Computed values

[RPBE//rev-vdW-DF2] the reaction Si3H8* + F* → SiH3SiH2SiH2* + HF* on Si-terminated PtSi(011) (axes b < a < c) precovered with 5.1 F per nm², 1.58 nm² cell (remark: not checked against measurements; it may split as it lands; the surface itself rearranges): reaction energy (each species adsorbed separately) = 0.50 eV
[optB88-vdW//rev-vdW-DF2] reaction SiCH3* + H* → CH4* + Si* on Ni/Si-terminated NiSi(010) (axes b < a < c) (remark: not checked against measurements): reaction energy (each species adsorbed separately) = 0.59 eV
[r²SCAN+rVV10] otherwise clean Si(001)-(2×1) surface, reaction Ge2H5* → GeH2* + GeH3* (decomposition of an adsorbed fragment; the group's GeH3 moves to a surface Si atom that is bonded to its site, and its Ge atom bonds to a surface Si atom that is bonded to its site) at neighbouring atoms of two dimers in one row (Si-Ge2H5 and Si-H), 2.36 nm² supercell (remark: not checked against measurements; the reference surface relaxed to a lower form): reaction energy (to the product, at the best site found) = -0.85 eV
[RPBE//r²SCAN+rVV10] hydroxylated wurtzite ZnO(0001), with 5.6 bridging OH per nm², reaction O-H* + O-ZnCl* → (O)2Zn* + HCl (later ligand exchange; following O-H* + ZnCl2 → O-ZnCl* + HCl; the grafted Zn is bonded to one O and one OH of the surface), 1.08 nm² cell (remark: not checked against measurements; the polar slab has an unscreened field): reaction energy (to the separated products) = 2.10 eV, reaction energy (to the separated products, at the best site found) = 2.12 eV, reaction energy (to the adsorbed products, before desorption) = 2.19 eV, desorption energy of the gaseous product = -0.08 eV
[rev-vdW-DF2] loss of SiH3 from adsorbed SiH3CH3, giving CH3* and SiH3*, on Si-terminated CoSi2(111) already carrying 3.6 CO per nm², supercell area of 1.12 nm² (remark: not checked against measurements): reaction energy (each species adsorbed separately) = -0.48 eV
[RPBE//rev-vdW-DF2] cyclo[CH(SiH)CHCHCHCH](ad) → C5H5(ad) + SiH(ad) reaction on the Si termination of HfSi(210) (unit cell with b < c < a) (remark: not checked against measurements): reaction energy (each species adsorbed separately) = -0.38 eV
[RPBE//rev-vdW-DF2] the reaction cyclo[C(CH2CH)CHCHCHCH]* → cyclo[C(CH2C)CHCHCHCH]* + H* on Ir(100) (remark: not checked against measurements): reaction energy (each species adsorbed separately) = -0.10 eV
[rev-vdW-DF2//r²SCAN+rVV10] 4H-SiC(0001) with H on all other sites, reaction GeH4(g) → GeH3* + H* (dissociative adsorption) at two neighbouring top atoms (bare Si and bare Si), 0.98 nm² supercell (remark: not checked against measurements; its electronic state is in doubt): reaction energy (from the separated reactants to the product, at the best site found) = -3.18 eV
[rev-vdW-DF2] SiH2I2(ads) → SiHI2(ads) + H(ads) on NbSi2(10-12) (Si termination, I precoverage 5.2 nm⁻²), supercell area of 1.53 nm² (remark: not checked against measurements; the surface itself rearranges): reaction energy (each species adsorbed separately) = -0.17 eV
[PBE0-D3(BJ) on r²SCAN+rVV10 geometries] Si4O5N2 in the amorphous state, reaction Si-N + HCl → Si-Cl + H-N of one molecule with one Si-N bond, one representative scissile bond of 1.73 Å making angles of 123° and 125° at N, first shells: 2 O and 2 N around the attacked Si, 3 Si around the leaving N (remark: the same calculation in r2SCAN+rVV10 missed its lab check on reaction energies; a learned potential made the glass; the attacked bond doesn't fully break): reaction energy (from the free gas and the empty glass, negative if favourable) = 0.33 eV
[RPBE//rev-vdW-DF2] reaction H2* + O* → OH* + H* on Si-terminated Mo5Si3(110) (remark: not checked against measurements): reaction energy (each species adsorbed separately) = -0.28 eV
[rev-vdW-DF2] CNH2* → CNH* + H* on the Mo/Si-terminated (110) surface of tetragonal MoSi2 (remark: not checked against measurements): reaction energy (each species adsorbed separately) = 0.59 eV
[HSE06-D3(BJ)//r²SCAN+rVV10] fluorinated rutile GeO2(110), with 5.6 terminal F and 5.6 bridging F per nm², etch step *GeF + HF(g) → *GeF-F + H (on 1 O) (HF splitting its H-F bond), 1.07 nm² cell (remark: not checked against measurements; other bonds change too; sensitive to the slab's thickness): reaction energy (from the separated reactants to the product) = 1.26 eV
[PBE0-D3(BJ) on r²SCAN+rVV10 geometries] Na2Si2O5 in the amorphous state, reaction Na-O + H2 → Na-H + H-O of one molecule with one Na-O bond, average of 2 typical bonds (remark: the same calculation in r2SCAN+rVV10 missed its lab check on reaction energies; a learned potential made the glass; the search is unsure in glasses with a metal; many such bonds gave no path; at some sites the attacked bond doesn't fully break; at some sites it includes a lasting rearrangement of the glass): reaction energy (from the free gas and the empty glass, negative if favourable) = 1.45 eV
[rev-vdW-DF2//r²SCAN+rVV10] hydroxylated anatase TiO2(001) with 4.7 terminal OH/nm², reaction O-Ti(OiPr)3* + O → O-Ti(OiPr)2(OCMe2)* + OH (hydrogen abstraction by a radical; following O-H* + Ti(OiPr)4 → O-Ti(OiPr)3* + iPrOH; the grafted Ti is bonded to one O and one OH of the surface), 1.28 nm² supercell (remark: not checked against measurements; its electronic state is in doubt): reaction energy (from the separated reactants to the separated products) = -1.74 eV
[rev-vdW-DF2] the reaction BH3* + I* → BH2* + HI* on Cu(111) (remark: not checked against measurements): reaction energy (each species adsorbed separately) = 2.05 eV
[rev-vdW-DF2 on r²SCAN+rVV10 geometries] amorphous ZrSiO4, reaction Zr-O + NH3 → Zr-NH2 + H-O of one molecule with one Zr-O bond, at one 1.99 Å bond picked as typical, with the attacked Zr bonded to 6 O, and the leaving O to 3 Zr at angles of 107° and 119° to the bond (remark: the same calculation in r2SCAN+rVV10 missed its lab check on reaction energies; a learned potential made the glass; other bonds change too; the search is unsure in glasses with a metal; the attacked bond doesn't fully break): reaction energy (from the free gas and the empty glass, negative if favourable) = 1.25 eV
[r²SCAN+rVV10//rev-vdW-DF2] Zn(C2H5)2_ads + WOCl4_ads → Zn(C2H5)2Cl_ads + WOCl3_ads over W(110) (remark: this method puts whole depositions too far uphill; a bond is so stretched that an adsorbate may be little more than its pieces): reaction energy (each species adsorbed separately) = 0.67 eV
[RPBE//r²SCAN+rVV10] H-terminated Si0.5Ge0.5(100)-(2×1) with one H per dimer atom, etch step (*Ge)(*Si)(*SiH)GeH + H2O2(g) → (*Ge)(*SiH)GeH(OH) + *Si(OH) (H2O2 breaking the Ge-Si back bond), initial Ge coordination: H 1.54, Si 2.40, Si 2.46, Ge 2.44 Å, 2.40 Å bond broken, cell area 1.22 nm² (remark: not checked against measurements; one random arrangement of the alloy): reaction energy (from the separated reactants to the product) = -2.75 eV
[rev-vdW-DF2] the reaction Hf(N(CH3)2)3(NH)* → Hf(N(CH3)2)3N* + H* on Hf/N-terminated HfN(100) (remark: this method puts whole depositions too far uphill): reaction energy (each species adsorbed separately) = 0.21 eV
[r²SCAN+rVV10] clean AlN(0001)-2×2 with Al adatoms, reaction SiH2Cl2(g) → SiH2Cl* + Cl* (dissociative adsorption; SiH2Cl goes to the Al rest atom and Cl to the Al adatom) at an adatom and the nearest rest atom (bare Al and bare Al), 1.00 nm² cell (remark: not checked against measurements): reaction energy (from the separated reactants to the product, at the best site found) = -2.54 eV
[r²SCAN+rVV10//rev-vdW-DF2] reaction SiH4* → SiH3* + H* on Si-terminated MnP-type RhSi(011) (axes b < a < c) precovered with 4.4 CH2CHCH2 per nm², supercell area of 1.58 nm² (remark: not checked against measurements): reaction energy (each species adsorbed separately) = -1.22 eV
[r²SCAN+rVV10//rev-vdW-DF2] the reaction CH2CCH2O* → CHCCH2O* + H* on Co(0001) (remark: not checked against measurements): reaction energy (each species adsorbed separately) = -0.78 eV
[r²SCAN+rVV10//rev-vdW-DF2] reaction Ta(Cp)* + H* → Ta* + CpH* on N-terminated ε-TaN(10-11) (remark: this method puts whole depositions too far uphill): reaction energy (each species adsorbed separately) = 2.02 eV
[r²SCAN+rVV10//rev-vdW-DF2] reaction Al(C2H5)(dmap)* → Al(C2H5)* + dmap* on Al/Cu-terminated θ-CuAl2(101), dmap: 1-dimethylamino-2-propoxide (remark: this method puts whole depositions too far uphill): reaction energy (each species adsorbed separately) = 0.58 eV
[HSE06-D3(BJ)//r²SCAN+rVV10] amorphous SiO2 with 4.1 OH per nm², reaction O-H* + O-Ta(OEt)4* → (O)2Ta(OEt)3* + EtOH (later ligand exchange; following O-H* + Ta(OEt)5 → O-Ta(OEt)4* + EtOH; the grafted Ta is bonded to one O and one OH of the surface), 1.45 nm² cell (remark: not checked against measurements; one patch of a glass that a learned potential made): reaction energy (to the separated products) = 0.66 eV, reaction energy (to the separated products, at the best site found) = 0.59 eV, reaction energy (to the adsorbed products, before desorption) = -0.23 eV, desorption energy of the gaseous product = 0.89 eV
[rev-vdW-DF2] reaction CH3* → CH2* + H* on Si-terminated tetragonal WSi2(112) precovered with 4.8 CH3 per nm², supercell area of 1.24 nm² (remark: not checked against measurements): reaction energy (each species adsorbed separately) = -0.34 eV
[optB88-vdW//rev-vdW-DF2] reaction SiH3Cl* → SiH3* + Cl* on Si-terminated IrSi(011) (axes b < a < c) precovered with 7.6 Si per nm², supercell area of 1.57 nm² (remark: not checked against measurements; the surface itself rearranges): reaction energy (each species adsorbed separately) = -0.93 eV
[rev-vdW-DF2] elementary step Rh(CO)* + * → Rh* + CO* on Rh(100) (remark: this method puts whole depositions too far uphill): reaction energy (each species adsorbed separately) = -0.11 eV
[RPBE//rev-vdW-DF2] dissociation of adsorbed CH3OH to adsorbed CH3O and H on Ru(10-15) with 1.8 preadsorbed acetylacetonate ligands per nm², 1.69 nm² cell, acac: acetylacetonate (remark: not checked against measurements): reaction energy (each species adsorbed separately) = -0.51 eV
[optB88-vdW//rev-vdW-DF2] reaction Zr(CH3O)(MeCp)* → Zr(CH3O)* + (MeCp)* on Si-terminated ZrSi2(021) (axes c < a < b) (remark: this method puts whole depositions too far uphill): reaction energy (each species adsorbed separately) = 1.11 eV
[rev-vdW-DF2//r²SCAN+rVV10] Ge(110) surface with each topmost Ge atom bonded to one H atom, etch step (*Ge)(*GeH)2GeH + F2(g) → (*Ge)(*GeH)2GeF + HF(g) (F2 replacing H), cell area 1.36 nm² (remark: not checked against measurements): reaction energy (from the separated reactants to the separated products) = -5.87 eV